Crystal  Space group  Theory  Result
ordered Ga0.4Sc0.4Al0.2N  R3m, no. 160  r2SCAN  computed band gap 1.15 eV
ordered Hg0.375Cd0.625S0.625Se0.375  P3m1, no. 156  r2SCAN  lowest optical phonon at the zone centre (negative if imaginary) 14.07 cm⁻¹
Ru3Zn2Ge  P2/m, no. 10  LDA (VWN)  density of states within about 0.4 eV of the Fermi level 1.020 states/eV per atom
TiIrRuGe  I-4m2, no. 119  PET-OMat-S (machine-learned potential)  formation energy -0.60 eV/atom